First-principles data

monoclinic Ca2FeReO6(010) surface (P21/c, no. 14), 11.1 Å thick film | DFT-PBEsol (remark: doubtful) | mean nearest-neighbor separation 1.954 Å | film thickness (nucleus to nucleus) 11.24 Å | shortest interatomic contact 1.734 Å
monoclinic Tl4ZrTe4(110) surface (C2/m, no. 12), 12.1 Å thick film | hybrid DFT (HSE06) | mean nearest-neighbor separation 2.971 Å | film thickness (nucleus to nucleus) 11.24 Å | shortest interatomic contact 2.770 Å
TiFePt2, (100)-oriented film, thickness ≈ 8 Å, indexed as {110} in the underlying tetragonal cell, Ru substituted for the outermost Fe | DFT-PBEsol | mean nearest-neighbor separation 2.603 Å | thickness d from the bottommost to the topmost atom 5.674 Å | first-neighbor distance from a substitutional site to the film's host atoms 2.595 Å
PtAu3, (110)-oriented film, approximately 8 Å thick, {100} in cubic notation, with silver replacing the outermost gold | DFT-PBEsol | mean nearest-neighbor separation 2.764 Å | thickness d from the bottommost to the topmost atom 6.139 Å | first-neighbor distance from a substitutional site to the film's host atoms 2.802 Å